Computed values

crystal & system & method & result \\
\hline
gas-phase protolysis Al(CH3CH(CH3)O)(CH3)2 + CH3OH → Al(CH3O)(CH3)2 + CH3CH(CH3)OH & - & ωB97X-D3(BJ) & R_Al–O (reacting bond in reactant 1) 1.70 Å; Mayer bond order of the reacting Al-O bond in the first reactant 1.14; q_Hirshfeld(Al) in the first reactant 0.61 e; length of the reacting H–O bond in the second reactant 0.96 Å; H-O Mayer BO (reacting bond, reactant 2) 0.98 \\
the first transition state in the aqueous cleavage of the Al-O bond of AlCl2(H2O)-OAl(OH)2(H2O) (a cluster model of Al2O3) by HF2⁻ & 3 further explicit waters, etchant at 1 mol/L, a path on which the metal first binds the new group; at this point: Al-F forms and H transfer & B3LYP-D4/C-PCM & Al–O_LG distance (LG: leaving group) 1.908 Å; absolute value of the imaginary frequency 118 cm-1; r(Al–F, forming) 2.639 Å; attack angle relative to the bond to the leaving group 85 ° \\
the transition state of the gas-phase ligand exchange SiH3OCH3 + AlH3 → SiH4 + AlH2(CH3O) & singlet path & ωB97X-D3(BJ) & length of the developing aluminum–oxygen bond 1.80 Å; Mayer's bond order for the nascent aluminum-oxygen bond 0.69 \\